Computed values

[r²SCAN] intermetallic Ca4Au3Ga [Pmm2]: ħω_p = 3.53 eV, rms electron group velocity at EF = 4.28 ×10⁵ m/s, ρ·λ = 19.2 ×10⁻¹⁶ Ω m², ωp,min = 2.77 eV, maximum plasma frequency = 4.20 eV, product of resistivity and electron mean free path along the most favourable axis = 15.2 ×10⁻¹⁶ Ω m²
[r²SCAN] intermetallic Au4Ga3 [I4/mmm]: ħω_p = 5.76 eV, rms electron group velocity at EF = 10.2 ×10⁵ m/s, ρ·λ = 16.1 ×10⁻¹⁶ Ω m², ωp,min = 3.93 eV, maximum plasma frequency = 6.49 eV, product of resistivity and electron mean free path along the most favourable axis = 13.0 ×10⁻¹⁶ Ω m²
[r²SCAN] intermetallic Fe2RhIr [P4/mmm]: ħω_p = 1.96 eV, rms electron group velocity at EF = 2.88 ×10⁵ m/s, ρ·λ = 43.1 ×10⁻¹⁶ Ω m², ωp,min = 1.92 eV, maximum plasma frequency = 2.04 eV, product of resistivity and electron mean free path along the most favourable axis = 38.7 ×10⁻¹⁶ Ω m²
[r²SCAN] ZrNbRu2Si2 [Pm]: ħω_p = 3.16 eV, rms electron group velocity at EF = 3.27 ×10⁵ m/s, ρ·λ = 18.0 ×10⁻¹⁶ Ω m², ωp,min = 1.55 eV, maximum plasma frequency = 4.95 eV, product of resistivity and electron mean free path along the most favourable axis = 8.10 ×10⁻¹⁶ Ω m²
[r²SCAN] intermetallic Ba5Pt2In [I4/mcm]: ħω_p = 1.86 eV, rms electron group velocity at EF = 2.59 ×10⁵ m/s, ρ·λ = 40.5 ×10⁻¹⁶ Ω m², ωp,min = 1.48 eV, maximum plasma frequency = 2.02 eV, product of resistivity and electron mean free path along the most favourable axis = 34.3 ×10⁻¹⁶ Ω m²
[r²SCAN] strontium cobalt boride SrCo4B4 [P42/n]: ħω_p = 2.27 eV, rms electron group velocity at EF = 2.59 ×10⁵ m/s, ρ·λ = 27.7 ×10⁻¹⁶ Ω m², ωp,min = 2.05 eV, maximum plasma frequency = 2.65 eV, product of resistivity and electron mean free path along the most favourable axis = 22.4 ×10⁻¹⁶ Ω m²
[r²SCAN] palladium gold selenide Pd4AuSe8 [F-43m]: ħω_p = 2.27 eV, rms electron group velocity at EF = 3.10 ×10⁵ m/s, ρ·λ = 32.2 ×10⁻¹⁶ Ω m²
[r²SCAN] Ba2Ir12Si7 [P-6]: ħω_p = 2.10 eV, rms electron group velocity at EF = 2.62 ×10⁵ m/s, ρ·λ = 31.2 ×10⁻¹⁶ Ω m², ωp,min = 1.58 eV, maximum plasma frequency = 2.86 eV, product of resistivity and electron mean free path along the most favourable axis = 17.3 ×10⁻¹⁶ Ω m²
[r²SCAN] yttrium copper telluride Y5Cu2Te [I4/mcm]: ħω_p = 1.53 eV, rms electron group velocity at EF = 2.12 ×10⁵ m/s, ρ·λ = 49.5 ×10⁻¹⁶ Ω m², ωp,min = 1.25 eV, maximum plasma frequency = 1.99 eV, product of resistivity and electron mean free path along the most favourable axis = 33.8 ×10⁻¹⁶ Ω m²
[r2SCAN+rVV10] rubidium silver iridium chloride RbAg2IrCl8 [P-1]: ħω_p = 1.13 eV, rms electron group velocity at EF = 1.73 ×10⁵ m/s, ρ·λ = 69.8 ×10⁻¹⁶ Ω m², ωp,min = 0.62 eV, maximum plasma frequency = 1.50 eV, product of resistivity and electron mean free path along the most favourable axis = 40.2 ×10⁻¹⁶ Ω m²
[r²SCAN] intermetallic TaNiIrZn [F-43m]: ħω_p = 0.52 eV, rms electron group velocity at EF = 1.73 ×10⁵ m/s, ρ·λ = 339 ×10⁻¹⁶ Ω m²
[r²SCAN] intermetallic YAgZn17 [R3m]: ħω_p = 3.93 eV, rms electron group velocity at EF = 6.08 ×10⁵ m/s, ρ·λ = 21.1 ×10⁻¹⁶ Ω m², ωp,min = 3.68 eV, maximum plasma frequency = 4.38 eV, product of resistivity and electron mean free path along the most favourable axis = 16.8 ×10⁻¹⁶ Ω m²
[r²SCAN] intermetallic Fe2TiSn [P4/mmm]: ħω_p = 4.33 eV, rms electron group velocity at EF = 4.53 ×10⁵ m/s, ρ·λ = 13.3 ×10⁻¹⁶ Ω m², ωp,min = 3.64 eV, maximum plasma frequency = 5.46 eV, product of resistivity and electron mean free path along the most favourable axis = 9.93 ×10⁻¹⁶ Ω m²
[r²SCAN] Ti3Te3S [P21/m]: ħω_p = 1.92 eV, rms electron group velocity at EF = 2.63 ×10⁵ m/s, ρ·λ = 39.0 ×10⁻¹⁶ Ω m², ωp,min = 0.75 eV, maximum plasma frequency = 3.05 eV, product of resistivity and electron mean free path along the most favourable axis = 16.3 ×10⁻¹⁶ Ω m²
[r²SCAN] Sc2Pd3Ag3 [P63/mmc]: ħω_p = 2.67 eV, rms electron group velocity at EF = 3.19 ×10⁵ m/s, ρ·λ = 23.9 ×10⁻¹⁶ Ω m², ωp,min = 2.47 eV, maximum plasma frequency = 3.02 eV, product of resistivity and electron mean free path along the most favourable axis = 18.7 ×10⁻¹⁶ Ω m²
[r2SCAN+rVV10] DyPo [Fm-3m]: ħω_p = 5.59 eV, rms electron group velocity at EF = 7.53 ×10⁵ m/s, ρ·λ = 12.6 ×10⁻¹⁶ Ω m²
[r2SCAN+rVV10] lanthanum iridium bismuth oxide La3IrBiO [P21/m]: ħω_p = 2.13 eV, rms electron group velocity at EF = 2.86 ×10⁵ m/s, ρ·λ = 34.4 ×10⁻¹⁶ Ω m², ωp,min = 1.35 eV, maximum plasma frequency = 2.43 eV, product of resistivity and electron mean free path along the most favourable axis = 25.6 ×10⁻¹⁶ Ω m²
[r²SCAN] intermetallic Mg5GaSn4 [P4/mmm]: ħω_p = 9.09 eV, rms electron group velocity at EF = 14.0 ×10⁵ m/s, ρ·λ = 8.69 ×10⁻¹⁶ Ω m², ωp,min = 6.39 eV, maximum plasma frequency = 10.18 eV, product of resistivity and electron mean free path along the most favourable axis = 7.22 ×10⁻¹⁶ Ω m²
[r²SCAN] lanthanum gallium silicide La3Ga3Si2 [Cmcm]: ħω_p = 2.38 eV, rms electron group velocity at EF = 2.95 ×10⁵ m/s, ρ·λ = 28.3 ×10⁻¹⁶ Ω m², ωp,min = 2.30 eV, maximum plasma frequency = 2.51 eV, product of resistivity and electron mean free path along the most favourable axis = 25.9 ×10⁻¹⁶ Ω m²
[r2SCAN+rVV10] CuInZrTeSe2 [Cmcm]: ħω_p = 0.26 eV, rms electron group velocity at EF = 2.03 ×10⁵ m/s, ωp,min = 0.11 eV, maximum plasma frequency = 0.33 eV
[r²SCAN] intermetallic RuZn13 [C2/m]: ħω_p = 4.72 eV, rms electron group velocity at EF = 7.40 ×10⁵ m/s, ρ·λ = 17.7 ×10⁻¹⁶ Ω m², ωp,min = 4.34 eV, maximum plasma frequency = 5.20 eV, product of resistivity and electron mean free path along the most favourable axis = 15.6 ×10⁻¹⁶ Ω m²
[r2SCAN+U+rVV10] cesium potassium copper chloride Cs2KCu2Cl6 [C2/m]: ħω_p = 0.80 eV, rms electron group velocity at EF = 1.17 ×10⁵ m/s, ρ·λ = 94.6 ×10⁻¹⁶ Ω m², ωp,min = 0.09 eV, maximum plasma frequency = 1.36 eV, product of resistivity and electron mean free path along the most favourable axis = 32.5 ×10⁻¹⁶ Ω m²
[r²SCAN] intermetallic SrIn2Ga [P4/nmm]: ħω_p = 4.46 eV, rms electron group velocity at EF = 7.52 ×10⁵ m/s, ρ·λ = 20.3 ×10⁻¹⁶ Ω m², ωp,min = 2.69 eV, maximum plasma frequency = 5.12 eV, product of resistivity and electron mean free path along the most favourable axis = 15.9 ×10⁻¹⁶ Ω m²
[r2SCAN+U] rubidium chromium tin oxide RbCr2SnO8 [C2/m]: ħω_p = 0.78 eV, rms electron group velocity at EF = 1.14 ×10⁵ m/s, ρ·λ = 110 ×10⁻¹⁶ Ω m², ωp,min = 0.19 eV, maximum plasma frequency = 1.08 eV, product of resistivity and electron mean free path along the most favourable axis = 53.2 ×10⁻¹⁶ Ω m²
[r²SCAN] La3O2Se2 [C2/m]: ħω_p = 1.21 eV, rms electron group velocity at EF = 2.17 ×10⁵ m/s, ρ·λ = 82.6 ×10⁻¹⁶ Ω m², ωp,min = 0.52 eV, maximum plasma frequency = 1.87 eV, product of resistivity and electron mean free path along the most favourable axis = 37.6 ×10⁻¹⁶ Ω m²
[r2SCAN+rVV10] Sr6Bi2ON [Fm-3m]: ħω_p = 2.80 eV, rms electron group velocity at EF = 5.96 ×10⁵ m/s, ρ·λ = 37.7 ×10⁻¹⁶ Ω m²
[r²SCAN] intermetallic MnNi3Ga2 [P4/mmm]: ħω_p = 4.93 eV, rms electron group velocity at EF = 4.90 ×10⁵ m/s, ρ·λ = 10.5 ×10⁻¹⁶ Ω m², ωp,min = 2.66 eV, maximum plasma frequency = 5.74 eV, product of resistivity and electron mean free path along the most favourable axis = 7.84 ×10⁻¹⁶ Ω m²
[r²SCAN] SrPt5P2 [Immm]: ħω_p = 3.14 eV, rms electron group velocity at EF = 3.36 ×10⁵ m/s, ρ·λ = 19.5 ×10⁻¹⁶ Ω m², ωp,min = 2.82 eV, maximum plasma frequency = 3.41 eV, product of resistivity and electron mean free path along the most favourable axis = 17.0 ×10⁻¹⁶ Ω m²
[r²SCAN] RhPtZnGa [Pmmm]: ħω_p = 5.04 eV, rms electron group velocity at EF = 8.01 ×10⁵ m/s, ρ·λ = 16.6 ×10⁻¹⁶ Ω m², ωp,min = 4.09 eV, maximum plasma frequency = 6.18 eV, product of resistivity and electron mean free path along the most favourable axis = 11.0 ×10⁻¹⁶ Ω m²
[r²SCAN] Cm2AuP2O [C2/m]: ħω_p = 0.46 eV, rms electron group velocity at EF = 2.21 ×10⁵ m/s, ρ·λ = 548 ×10⁻¹⁶ Ω m², ωp,min = 0.31 eV, maximum plasma frequency = 0.60 eV, product of resistivity and electron mean free path along the most favourable axis = 355 ×10⁻¹⁶ Ω m²
[r²SCAN] barium nickel phosphide BaNi10P6 [Cmce]: ħω_p = 1.80 eV, rms electron group velocity at EF = 1.68 ×10⁵ m/s, ρ·λ = 28.6 ×10⁻¹⁶ Ω m², ωp,min = 1.57 eV, maximum plasma frequency = 2.06 eV, product of resistivity and electron mean free path along the most favourable axis = 23.8 ×10⁻¹⁶ Ω m²
[r2SCAN+rVV10] CsEuAg2Te4 [P4mm]: ħω_p = 3.86 eV, rms electron group velocity at EF = 6.42 ×10⁵ m/s, ρ·λ = 33.6 ×10⁻¹⁶ Ω m², ωp,min = 0.08 eV, maximum plasma frequency = 4.72 eV, product of resistivity and electron mean free path along the most favourable axis = 22.5 ×10⁻¹⁶ Ω m²